Computed values

## Mg₂HfO₄ in Fd3̄m
DFT-r2SCAN results
rms vibrational amplitude of magnesium along a single axis at T = 298 K: 0.071 angstrom
rms vibrational amplitude of hafnium along a single axis at T = 298 K: 0.060 angstrom
rms vibrational amplitude of oxygen along a single axis at T = 298 K: 0.075 angstrom

## RbCdPO₄ in P2₁/m
DFT-r2SCAN results
rms vibrational amplitude of rubidium along a single axis at T = 298 K: 0.138 angstrom
rms vibrational amplitude of cadmium along a single axis at T = 298 K: 0.112 angstrom
rms vibrational amplitude of phosphorus along a single axis at T = 298 K: 0.101 angstrom
rms vibrational amplitude of oxygen along a single axis at T = 298 K: 0.127 angstrom

## Ge(SeO₃)₂ in P2₁/c
DFT-r2SCAN results
rms vibrational amplitude of germanium along a single axis at T = 298 K: 0.076 angstrom
rms vibrational amplitude of selenium along a single axis at T = 298 K: 0.083 angstrom
rms vibrational amplitude of oxygen along a single axis at T = 298 K: 0.098 angstrom

## Ba₂GeSe₂S₂ in P2₁/m
r2SCAN+rVV10 results
rms vibrational amplitude of barium along a single axis at T = 298 K: 0.117 angstrom
rms vibrational amplitude of germanium along a single axis at T = 298 K: 0.104 angstrom
rms vibrational amplitude of selenium along a single axis at T = 298 K: 0.128 angstrom
rms vibrational amplitude of sulfur along a single axis at T = 298 K: 0.114 angstrom

## MgTi₂O₄ in I4₁/a
r2SCAN+U results
rms vibrational amplitude of magnesium along a single axis at T = 298 K: 0.072 angstrom
rms vibrational amplitude of titanium along a single axis at T = 298 K: 0.065 angstrom
rms vibrational amplitude of oxygen along a single axis at T = 298 K: 0.072 angstrom

## orthorhombic YF₃
DFT-r2SCAN results
rms vibrational amplitude of yttrium along a single axis at T = 298 K: 0.066 angstrom
rms vibrational amplitude of fluorine along a single axis at T = 298 K: 0.091 angstrom

## ScGa in Cmcm
DFT-r2SCAN results
rms vibrational amplitude of scandium along a single axis at T = 298 K: 0.086 angstrom
rms vibrational amplitude of gallium along a single axis at T = 298 K: 0.084 angstrom

## MnInHfS₃ in Cmcm
DFT-r2SCAN results
rms vibrational amplitude of manganese along a single axis at T = 298 K: 0.116 angstrom
rms vibrational amplitude of indium along a single axis at T = 298 K: 0.180 angstrom
rms vibrational amplitude of hafnium along a single axis at T = 298 K: 0.091 angstrom
rms vibrational amplitude of sulfur along a single axis at T = 298 K: 0.095 angstrom

## scheelite-type YVO₄ in I4₁/a
DFT-r2SCAN results
rms vibrational amplitude of yttrium along a single axis at T = 298 K: 0.067 angstrom
rms vibrational amplitude of vanadium along a single axis at T = 298 K: 0.063 angstrom
rms vibrational amplitude of oxygen along a single axis at T = 298 K: 0.083 angstrom

## MgCd₇O₈ in P3m1
DFT-r2SCAN results
rms vibrational amplitude of magnesium along a single axis at T = 298 K: 0.098 angstrom
rms vibrational amplitude of cadmium along a single axis at T = 298 K: 0.115 angstrom
rms vibrational amplitude of oxygen along a single axis at T = 298 K: 0.112 angstrom

## Ta6Co16Si7 in Fm-3m
DFT-r2SCAN results
rms vibrational amplitude of tantalum along a single axis at T = 298 K: 0.059 angstrom
rms vibrational amplitude of cobalt along a single axis at T = 298 K: 0.057 angstrom
rms vibrational amplitude of silicon along a single axis at T = 298 K: 0.060 angstrom

## Sr4PdO6 in R-3c
DFT-r2SCAN results
rms vibrational amplitude of strontium along a single axis at T = 298 K: 0.079 angstrom
rms vibrational amplitude of palladium along a single axis at T = 298 K: 0.058 angstrom
rms vibrational amplitude of oxygen along a single axis at T = 298 K: 0.084 angstrom